When O vacancy in Ba3Sc4O9 (space group R-3m) (site 18h at 0.16 0.84 0.78) is calculated with r2SCAN with HSE06 band edges (remark: further charges may be stable), the number of unpaired spins in charge state +2 is 0.00, the number of unpaired spins in charge state +1 is 1 and the number of unpaired spins in charge state 0 is 0.00. We ran r2SCAN+rVV10 with HSE06 band edges on the Se_Si defect in SnSiSe3 (space group P21/c) (remark: further charges may be stable) and found that its number of unpaired spins in charge state +2 is 0.00, its number of unpaired spins in charge state 0 is 0.00, its number of unpaired spins in charge state -1 is 1, its number of unpaired spins in charge state -2 is 0.00, its number of unpaired spins in charge state -3 is 1 and its number of unpaired spins in charge state -4 is 0.00. We ran r2SCAN+rVV10 with HSE06 band edges on interstitial Fe in 2H-WS2 (space group P63/mmc) and found that its number of unpaired spins in charge state +1 is 3, its number of unpaired spins in charge state 0 is 2, its number of unpaired spins in charge state -1 is 1 and its number of unpaired spins in charge state -2 is 0.00. We ran r2SCAN with HSE06 band edges on Ca vacancy in Ca4SiN4 (space group P21/c) (site 4e at 0.35 0.65 0.23) and found that its number of unpaired spins in charge state -1 is 1 and its number of unpaired spins in charge state -2 is 0.00. When the O_Cl defect in VCa2O4Cl (space group Pbcm) is calculated with r2SCAN with HSE06 band edges, the number of unpaired spins in charge state +2 is 1, the number of unpaired spins in charge state +1 is 0.00, the number of unpaired spins in charge state 0 is 1 and the number of unpaired spins in charge state -1 is 0.00. When the Ge_P defect in BeGeP2 (space group I-42d) is calculated with r2SCAN with HSE06 band edges, the number of unpaired spins in charge state +1 is 0.00, the number of unpaired spins in charge state 0 is 1 and the number of unpaired spins in charge state -1 is 0.00. When the F_S defect in Sr6SeS5 (space group C2/m) (site 4h at 0 0.17 0.5) is calculated with r2SCAN+rVV10 with HSE06 band edges, the number of unpaired spins in charge state +1 is 0.00 and the number of unpaired spins in charge state 0 is 1. When the Nb_Ti defect in TiSr2O3F2 (space group P4/nmm) is calculated with r2SCAN with HSE06 band edges (remark: further charges may be stable), the number of unpaired spins in charge state +1 is 0.00 and the number of unpaired spins in charge state 0 is 1.